DFT results

Within DD-RSH-CAM with spin-orbit coupling, Bi$_4$O$_9$B$_2$ (P2$_1$/c) is found to have a calculated DD-RSH-CAM minimum direct gap minus fundamental gap of 0.00 eV.
half-Heusler SnPdZr was studied in DD-RSH-CAM with spin-orbit coupling, where its calculated DD-RSH-CAM minimum direct gap minus fundamental gap equals 0.56 eV.